First-principles data

Compound & Symmetry & Functional & Real dielectric function ε$_1$(633 nm) & Imaginary permittivity ε″ at 633 nm \\
\hline
AlZn$_2$Zr$_2$ & P4/mbm & DFT-r2SCAN & 1.9 & 23 \\
BiNi$_2$S & Pmma & r²SCAN+rVV10 & 2.5 & 15 \\
AlCr$_4$V & P4/mmm & DFT-r2SCAN & 11 & 25 \\
MgNi2P2 & I4/mmm & DFT-r2SCAN & 1.5 & 9.4 \\
ordered BaMg$_{0.5}$Zn$_{0.5}$ & P4/mmm & DFT-r2SCAN & -0.72 & 14 \\
AlNi$_4$Y & F-43m & DFT-r2SCAN & -6.9 & 13 \\
Hf5TaC4 & C2/m & DFT-r2SCAN & 1.6 & 16 \\
Ba$_2$Bi$_3$GePd$_4$ & P-4m2 & r²SCAN+rVV10 & -6.1 & 8.1 \\